First-principles data

Crystal  System  Theory  Remark  E_seg at the most favorable segregation site, relative to a substitutional site in bulk Ag (negative if bound) [eV]
tellurium at the Σ5 (210)[001] symmetric tilt grain boundary in fcc silver  solute coverage of one atom per 0.75 nm²  DFT (PBEsol)  the same calculation in r2SCAN missed its lab check  -0.65